Calculated properties

When v_In^0 in InAlPSb (R3m) (28-atom host supercell) is calculated with r2SCAN meta-GGA (remark: doubtful: the moment doesn't fit the electron count, so bands are partly filled on this k-mesh), the calculated largest gap near EF is 0.841 eV and the calculated HOMO-LUMO energy gap ΔEHL is 0.000 eV.
We ran PET-MAD-S 1.6 (machine-learned potential) on the (001) Nb3Au2 surface (I4/mmm) (thickness t = 22.7 Å) and found that its surface energy γ is 1.47 J/m².
We ran LDA (VWN) on ZrSeTe (P3m1) and found that its near-Fermi-level density of states (DOS, window half-width ≈ 0.2 eV) is 0.271 states/eV per atom and its mean Fermi speed is 4.302 10⁵ m/s.
When the (10-10) WZ InAs surface (thickness t = 18.7 Å) is calculated with DFT (PBEsol), the valence band maximum below the vacuum level is 4.85 eV. Experiment gives InAs (F-43m) an ionisation energy of 5.3 eV (photoemission threshold).
When a neutral Cd vacancy in Cd3HgSe4 (P-43m) (32-atom cell) is calculated with revPBE, the calculated largest gap near EF is 0.595 eV and the calculated HOMO-LUMO energy gap ΔEHL is 0.000 eV.
When MgSi (P-1) is calculated with SevenNet-l3i5 (machine-learned potential), the volume is 18.9 Å³ per atom.
When Sn2Ge6Se7S (Cm) is calculated with rev-vdW-DF2, the hole conductivity effective mass (directional harmonic mean) is 0.303 m0 and the mixing enthalpy with respect to Pm SnGe3Se4 and Pm SnGe3S4 is 2.807 meV atom⁻¹.
When the (11-20) KLuF4 surface (R-3m) (thickness t = 7.7 Å) is calculated with HSE06@PBE, the calculated minimum vertical band gap is 8.844 eV.
We ran PET-OMAD-S (machine-learned potential) on a neutral Al vacancy (next to 11 Al and 1 Cu) in CuAl4 (Immm) (35-atom cell, Al-rich) and found that its energy of formation is 0.54 eV.
We ran optB86b-vdW on a neutral Cd vacancy (next to 1 S and 3 Te) in Cd4ZnS2Te3 (Cm) (30-atom cell, from the pure elements) (remark: doubtful: it includes the strain energy of another functional's geometry) and found that its energy of formation is 2.21 eV.
When In_Si in Mg2HfSiAs4 (I-4) (site fraction 1/4) is calculated with DFT (PBE) (remark: doubtful), the net spin magnetization integrated over the cell is 0.334 μ_B and the maximum atom-resolved spin moment is 0.032 μ_B.
We ran PBE+D3 on the (001) α-cristobalite SiO2 surface (P41212) (thickness t = 8.8 Å) (remark: doubtful: it includes the strain energy of another functional's geometry) and found that its surface energy γ is 1.96 J/m². Measurements on SiO2 (phase not stated) find a mean surface energy of 0.287 J/m².
We ran PET-OMAD-S (machine-learned potential) on the (001) Ag surface (thickness t = 8.2 Å) and found that its surface energy γ is 1.15 J/m². Experimentally, Ag (Fm-3m) has a mean surface energy of 1.14 J/m².
We ran DFT (PBEsol) on the (100) Ni2B surface (I4/mcm) (thickness t = 7.4 Å) and found that its workfunction is 4.50 eV.
When the (10-10) surface of AgLiCl2 (R-3m) (6.4 Å film) is calculated with DFT-LDA, the electron affinity is 4.96 eV.
When the (100) surface of Ba5P4 (Pnma) (8.3 Å film) is calculated with DFT (PBEsol), the electron affinity is 1.56 eV.